Simulation summary

As dangling bond (backed by two Ga) with S in place of the As near the interface of Al2O3 on As-terminated GaAs(001), distance from interface 1 0.7 Å, within GaAs, upper (001) face ending in As and adjoining Al$_2$O$_3$
functional: HSE06
remark: one site in one model; this method missed its lab check
isotropic hyperfine coupling constant A$_{iso}$ of the 75As nucleus with the most spin density, charge state +1: 102.6 MHz

near-interface V_Ga at the Al$_2$O$_3$/In$_{0.5}$Ga$_{0.5}$As(001) interface, As-terminated, 5.4 Å deep in In$_{0.5}$Ga$_{0.5}$As at the lower interface 2, As-terminated In$_{0.5}$Ga$_{0.5}$As(001)/Al$_2$O$_3$, 4 As neighbours
functional: HSE06
remark: one site in one model; this method missed its lab check
isotropic hyperfine coupling constant A$_{iso}$ of the 75As nucleus with the most spin density, charge state -2: 188.1 MHz